Simulation summary

With r2SCAN meta-GGA, we obtain for an O atom (bonded to 1 In and 2 Zn; 3.50 Å from the defect) at an O vacancy holding one H (charge -1; as H on metal; the missing O was bonded to 2 In and 1 Ga; nearest metals In at 1.4 Å, In at 2.1 Å, Ga at 2.7 Å, Ga at 3.2 Å and Zn at 3.2 Å) in low-density a-InGaZnO<sub>4</sub> model with ρ = 5.53 g·cm⁻³ (remark: not checked against measurements; a learned potential made the glass; it may ionize in a larger cell; metals trap two of the electrons, and in HSE06 such forms are almost never as stable as charge +1; without the cell's charged background, about 0.2 eV higher per unit of positive charge; with the core hole its sign may differ) an O 1s binding energy shift without final-state effects, relative to the O average in the defect-free film of 0.10 eV and an initial-state ΔBE(O 1s) vs. the same atom without the defect of 0.05 eV.